DFT results

crystal; symmetry; system; functional; remark; highest-frequency Γ mode without LO–TO splitting [cm⁻¹]
Rh3Pt3Au2Zn4; I4/mmm; -1.6% uniaxial strain along [001]; r²SCAN; without LO-TO splitting; 240
RbBrF₂; No. 194; -; LDA; without LO-TO splitting; 528
HfTa2N; P4/nmm; -; MACE-MPA-0 (machine-learned potential); without LO-TO splitting; 507
Zn₃Cd₃Se₂Te₄; No. 8; -; MACE-MPA-0 (machine-learned potential); without LO-TO splitting; 183